crystal	space group	method	result
CsInHf7O16	P1, triclinic	r2SCAN	shear modulus 44 GPa; Young's modulus 119 GPa
infinite-layer SrCuO2	-	r2SCAN+U	largest atomic moment 0.54 μB; magnetisation 0.00 T